Calculated properties

B2 TaMo
functional: PBEsol
atomic volume: 16.3 Å3/atom